DFT results

HSE06 hybrid DFT run on CaCuC2 in Amm2 finished: formation enthalpy = 0.11 eV per atom
r2SCAN meta-GGA run on MgZn5Te6 in P3m1 finished: formation enthalpy = -0.63 eV per atom
mBEEF run on Lu3MoO6 in R-3 (remark: doubtful: it includes the strain energy of another functional's geometry) finished: formation enthalpy = -3.29 eV per atom
r2SCAN+D3(BJ) run on As3S3O2 in I4/mmm finished: formation enthalpy = -0.35 eV per atom
r2SCAN meta-GGA run on HfMoCN in P31m finished: formation enthalpy = -0.62 eV per atom
HSE06 hybrid DFT run on Cs2K2ZnAs2 in R-3m finished: formation enthalpy = -0.49 eV per atom
PET-OMat-S (machine-learned potential) run on CrAg5 in Cmmm finished: formation enthalpy = 0.17 eV per atom
rev-vdW-DF2 run on Nb2Pd3Pt3 in C222 finished: formation enthalpy = -0.56 eV per atom
vdW-DF-cx run on BaMg3Te4 in P4/mmm (remark: doubtful: it includes the strain energy of another functional's geometry) finished: formation enthalpy = -0.96 eV per atom
RPA@r2SCAN run on Zn2MgO3 in P-3m1 finished: formation enthalpy = -2.12 eV per atom
DFT (PBEsol) run on AlB2-type CaSi2 finished: formation enthalpy = -0.37 eV per atom; vs lab value: CaSi2 (C12, R-3m): formation enthalpy -151 kJ/mol (298 K)
r2SCAN meta-GGA run on NiSi in P4/nmm finished: formation enthalpy = -0.41 eV per atom; vs lab value: NiSi (Pnma): formation enthalpy -89.6 kJ/mol (298 K)